r2SCAN meta-GGA predicts that CuInGaO4 (P21/m) has a K_0 of 174 GPa. r2SCAN meta-GGA predicts that triclinic RbSc22C17 (No. 2) has a K_0 of 111 GPa.